{"compound": "W/Mg(0001) (single adatom, B step, triangular microfacet)", "method": "transition-state theory on r2SCAN+rVV10", "remark": "this method missed its lab check on barriers; the search for paths was incomplete; the adatom is metastable, as it's lower once it enters or rearranges the surface; a saddle lies slightly off the traced path; functionals disagree on its spin; the prefactor is assumed, and may be tenfold off; only a scale, as the barrier is under 3 kT", "rate per path of descending the step by exchange (25 °C) [s⁻¹]": 8.9e+11, "rate per path of descending the step by exchange (100 °C) [s⁻¹]": 9.4e+11, "rate per path of descending the step by exchange (250 °C) [s⁻¹]": 1e+12, "rate per path of descending the step by exchange (400 °C) [s⁻¹]": 1e+12}
{"compound": "one Cr adatom at the A step of Pd(111), the step with a square microfacet", "method": "transition-state theory on r2SCAN+rVV10 with PBEsol's prefactor", "remark": "this method missed its lab check on barriers; the slab's magnetism may be an artefact; the prefactor is assumed, and may be tenfold off", "rate per path of descending the step by exchange (25 °C) [s⁻¹]": 2.3e+07, "rate per path of descending the step by exchange (100 °C) [s⁻¹]": 2.3e+08, "rate per path of descending the step by exchange (250 °C) [s⁻¹]": 3.2e+09, "rate per path of descending the step by exchange (400 °C) [s⁻¹]": 1.4e+10}